Calculated properties

W$_{3}$MoSi$_{8}$ (No. 12), at 5 GPa
functional: revTPSS
computed VBM–CBM gap: 0.00 eV

Bi$_{5}$GaSe$_{4}$Te$_{5}$ (No. 156)
functional: GFN1-xTB (tight binding)
cell volume per atom: 27.6 Å^3/atom